Computed values

| Compound | Space group | Functional | a-axis lattice constant [angstrom] | c-axis lattice parameter [angstrom] | Mass density [g/cm3] | Average nearest-neighbor distance ⟨d_NN⟩ [angstrom] |
|---|---|---|---|---|---|---|
| NaClF2 | P63/mmc | r2SCAN meta-GGA | 3.683 | 11.42 | 2.388 | 1.997 |